Computed values

formula; symmetry; method; calculated band gap [eV]
monoclinic C8H7N3O; P21/c; r²SCAN+rVV10; 3.43